First-principles data

According to HSE06, PbTiO3 [P21/m] has a calculated minimum direct band gap of 4.12 eV, a calculated SOC-corrected band gap of 3.64 eV and a calculated direct gap Eg,dir with spin-orbit coupling included of 4.08 eV.
At the r²SCAN with spin–orbit coupling level, C12H10Cl3NO3S [P21/m] shows a spin-orbit-induced spin splitting in the valence band of 0.00 meV, a valence-band spin-splitting coefficient α of 0.00 eV Å, an energy separation of the spin-split conduction bands of 0.00 meV and a SOC-induced spin-splitting parameter α (conduction band) of 0.00 eV Å.
At the r²SCAN level, Na4FeU3N8 [C2/m] shows a hole effective mass along [010] of 3.1 m0 and a hole effective mass at 3 degrees from the crystallographic c direction of 11 m0.
At the r²SCAN level, SrMg3Al8 [P3m1] shows an average volume per atom of 19.8 Å³ per atom.
At the r²SCAN level, BaSn(OH)6 [P21/c] shows an E_form of -1.58 eV atom⁻¹.
At the r²SCAN+U level, Ba2Cu2FeF12 [P-1] shows a ratio of bulk modulus to shear modulus of 2.26, a vl of 4.52 km s⁻¹, a transverse speed of sound of 2.39 km s⁻¹, an average sound speed v_avg of 2.67 km s⁻¹, a Debye temp. of 335 K and an amorphous limit of the lattice thermal conductivity of 0.92 W m-1 K-1.
At the r²SCAN level, CaAu2Ga [R-3m] shows a calculated energy band gap of 0.00 eV.
According to r²SCAN, RbKPbF6 [P-31c] has an occupation n_6p per Pb atom of 0.7, a band center ε_6p − E_VBM of occupied Pb states of -2.10 eV, an occupation n_2p per F atom of 5.6 and a band center ε_2p − E_VBM of occupied F states of -0.68 eV.